When the ErFe₂Ge₂ (103) surface in I4/mmm (Fe termination above Ge) is calculated with DFT-r2SCAN, the electron work function is 4.12 eV. We ran r2SCAN+U on the (110) surface of Cr(BF4)2 in C2/c (ending in F over 3 F) and found that its magnetization integrated within the sphere around each topmost Cr atom is 3.16 μ_B.